First-principles data

The Ca-Fe pair (Ca_Ga–Fe_Ga) in monoclinic Ga2O3 (charge -1, spin 5/2, on the Ga site with 6 O at a mean 2.00 Å and the Ga site with 6 O at a mean 2.00 Å, about C1 symmetry) was studied in PBEsol on HSE06 geometries, where its total spin-up minus spin-down population of the Ca atoms equals 0.00 electrons, its total spin-up minus spin-down population of the Fe atoms equals 4.02 electrons, its total spin-up minus spin-down population of the Ga atoms equals 0.07 electrons and its total spin-up minus spin-down population of the O atoms equals 0.90 electrons.